- Ca6Mg3CdAl2 intermetallic (I4mm, tetragonal): PET-MAD-S 1.6 (machine-learned potential) polycrystalline shear wave velocity 2.803 km s⁻¹, Debye temperature from elastic wave velocities 302.0 K